Computed values

[rev-vdW-DF2] Al(CH3CH(CH2)CH3)Cp adsorbed on Al-terminated RuAl(100): minimum bond length from adsorbed-species aluminum to surface ruthenium = 2.52 Å, minimum Al-Al bond length between adsorbate and surface = 2.54 Å, minimum bond length from adsorbed-species carbon to surface aluminum = 2.22 Å, length of the longest Al-C bond within the adsorbed species = 2.15 Å, maximum C–C bond distance in the adsorbate = 1.61 Å